PET-OMat-S (machine-learned potential) gives Ti3CN2 in C2/m a volume of 10 Å³/atom.